Computed values

layered hexagonal (held flat) AlN with Cr on 50% of the cation sites (stress-free, one quasi-random Al24Cr24N48 cell) was studied in HSE06 on r²SCAN+rVV10 geometries (remark: this method missed its lab check; a structure has almost no gap, so the k-mesh may be too coarse), where its calculated band gap (counting any defect levels) equals 1.0 eV.

Y/Ta co-substituted HfO2 (monoclinic, P21/c) with cation fractions of 6.25% and 6.25%, respectively (in-plane lattice fixed to the polar phase's (001) plane at 0% biaxial strain, most stable orientation of this phase, one Hf28Y2Ta2O64 special quasirandom structure) was studied in DFT (LDA) (remark: not checked against measurements), where its calculated band gap (counting any defect levels) equals 3.7 eV.

NaCl-type GaN with Er substituting 4.17% of the cations (cell and ions relaxed to zero stress, single Ga46Er2N48 SQS cell) was studied in HSE06 on r²SCAN+rVV10 geometries (remark: this method missed its lab check; 4f levels left out), where its calculated band gap (counting any defect levels) equals 1.8 eV.

Within hybrid DFT (HSE06), Ta-doped monoclinic ZrO2 (P21/c) with 12.5% of cation sites doped and charge-compensating cation vacancies on 3.12% of cation sites (cell and ions relaxed to zero stress, single Zr27Ta4O64 SQS cell) (remark: not checked against measurements) is found to have a calculated band gap (counting any defect levels) of 5.1 eV.

Within DFT (r2SCAN), wurtzite GaN with B on 16.7% of the cation sites (stress-free, one quasi-random Ga40B8N48 cell) (remark: the same calculation in HSE06 missed its lab check) is found to have a calculated band gap (counting any defect levels) of 2.6 eV.

lutetium-doped wurtzite GaN (16.7% of cation sites) ((0001) epitaxial film, 0% biaxial strain, alloy modeled by one Ga40Lu8N48 SQS) was studied in HSE06 on r²SCAN+rVV10 geometries (remark: this method missed its lab check), where its calculated band gap (counting any defect levels) equals 3.3 eV.

Within HSE06 on r²SCAN+rVV10 geometries, monoclinic (P21/c) HfO2 with Co on 9.38% of the cation sites and compensating vacancies on 4.69% of the O sites (stress-free, one quasi-random Hf29Co3O61 cell) (remark: not checked against measurements) is found to have a calculated band gap (counting any defect levels) of 4.2 eV.

germanium-doped wurtzite AlN (12.5% of the cation sites) with 4.17% compensating cation vacancies (0 GPa, one Al40Ge6N48 quasirandom supercell, lowest of the unconstrained ferroelectric switching paths found, 48 formula units) was studied in HSE06 on r²SCAN+rVV10 geometries, where its calculated band gap (at the transition state) equals 3.6 eV.

lanthanum-doped wurtzite AlN (8.33% of cation sites) ((0001) epitaxial film, +1% biaxial strain, alloy modeled by one Al44La4N48 SQS) was studied in DFT (PBEsol) (remark: the same calculation in HSE06 missed its lab check), where its calculated band gap (counting any defect levels) equals 2.8 eV.

polar orthorhombic (Pca21) ZrO2 with Ce on 12.5% of the cation sites, with the dopants filling adjacent cation planes in turn, normal to the polar phase's b axis (stress-free, Zr28Ce4O64 cell, uniform polarization reversal with oxygen crossing the cation planes, through Pbcm) was studied in HSE06 on r²SCAN+rVV10 geometries, where its calculated band gap (at the transition state) equals 3.8 eV.

Within HSE06 on r²SCAN+rVV10 geometries, cadmium-doped wurtzite ZnO (41.7% of cation sites) (zero stress, single Zn28Cd20O48 SQS, homogeneous polarization switching via the nonpolar h-BN-like phase) is found to have a calculated band gap (at the transition state) of 1.8 eV.

polar orthorhombic (Pca21) Hf0.5Zr0.5O2 with S on 3.12% of the anion sites (fully relaxed, one Hf16Zr16O62S2 SQS, uniform switching through the tetragonal P4_2/nmc structure) was studied in HSE06 on r²SCAN+rVV10 geometries (remark: the tetragonal structure is distorted), where its calculated band gap (at the transition state) equals 4.1 eV.

Within HSE06 on r²SCAN+rVV10 geometries, monoclinic P21/c HfO2 doped with 6.25% Si on the cation sites (in-plane lattice fixed to the polar phase's (001) plane at -2% biaxial strain, most stable orientation of this phase, one Hf30Si2O64 special quasirandom structure) (remark: not checked against measurements) is found to have a calculated band gap (counting any defect levels) of 5.5 eV.

Within r²SCAN+rVV10, lanthanum-doped wurtzite GaN (33.3% of cation sites) ((0001) epitaxial film, +2% biaxial strain, alloy modeled by one Ga32La16N48 SQS) (remark: the same calculation in HSE06 missed its lab check) is found to have a calculated band gap (counting any defect levels) of 1.5 eV.

wurtzite AlN with B on 16.7% of the cation sites, with the dopants filling adjacent basal planes in turn (stress-free, Al40B8N48 cell) was studied in hybrid DFT (HSE06) (remark: this method missed its lab check), where its calculated band gap (counting any defect levels) equals 4.6 eV.

the perovskite polymorph of BaSnO3 ((110) film at 0% biaxial strain, space group Pm-3m) was studied in DD-PBE0 on r²SCAN+rVV10 geometries (remark: not checked against measurements), where its calculated band gap equals 2.9 eV.

the antipolar Pbca phase of HfO2 with In and Nb substituted on 3.12% and 3.12% of the cation sites, respectively (cell and ions relaxed to zero stress, single Hf30InNbO64 SQS cell) was studied in HSE06 on r²SCAN+rVV10 geometries (remark: not checked against measurements), where its calculated band gap (counting any defect levels) equals 4.7 eV.

Within HSE06 on r²SCAN+rVV10 geometries, monoclinic P21/c Hf0.5Zr0.5O2 with 12.5% cation-site Ga doping and 3.12% of O sites vacant for charge compensation (in-plane lattice fixed to the polar phase's (001) plane at +2% biaxial strain, most stable orientation of this phase, one Hf14Zr14Ga4O62 special quasirandom structure) (remark: not checked against measurements) is found to have a calculated band gap (counting any defect levels) of 5.3 eV.

the polar Pca2₁ phase of HfO2 with 3.12 cat.% Ca and compensating vacancies on 1.56% of O sites ((001) epitaxial film, biaxial strain of -1%, alloy modelled by one Hf31CaO63 SQS, spatially uniform switching via a tetragonal structure) was studied in HSE06 on r²SCAN+rVV10 geometries, where its calculated band gap (at the transition state) equals 5.7 eV.

Within HSE06 on r²SCAN+rVV10 geometries, zinc blende Al0.67Sc0.33N with Mg on 8.33% of the cation sites and Ti on 8.33% of the cation sites (stress-free, one quasi-random Al24Sc16Ti4Mg4N48 cell) (remark: this method missed its lab check) is found to have a calculated band gap (counting any defect levels) of 3.1 eV.

perovskite SrTiO3 with 1 Ba for Sr in 4 formula units ((111) film clamped to the lattice of SrRuO3, space group Pm) was studied in DD-PBE0 on r²SCAN+rVV10 geometries (remark: not checked against measurements; for one orientation of the dopants), where its calculated band gap equals 3.4 eV.

a two-dimensional GeSe monolayer with the SnS-type lattice (ε_armchair = +4%, zigzag axis fixed, relaxed from a polar configuration) was studied in PBEsol with spin-orbit coupling (remark: not checked against measurements), where its calculated band gap equals 1.0 eV.

Within hybrid DFT (HSE06), t-phase Hf0.5Zr0.5O2 (P42/nmc) with 18.8% Sc (cation-site basis) and 4.69% compensating O vacancies (O-site basis) (cell and ions relaxed to zero stress, single Hf13Zr13Sc6O61 SQS cell) (remark: not checked against measurements; the tetragonal cell is distorted, and is tetragonal only on average; nearer to cubic than to tetragonal) is found to have a calculated band gap (counting any defect levels) of 5.6 eV.

the polar Pca2₁ phase of Hf0.5Zr0.5O2 with 6.25 cat.% Ce ((111) layer under equibiaxial strain of -1%, one Hf15Zr15Ce2O64 special quasi-random cell, domain-wall-free switching through Pbcm with oxygen displaced across the cation layers) was studied in HSE06 on r²SCAN+rVV10 geometries, where its calculated band gap (at the transition state) equals 4.0 eV.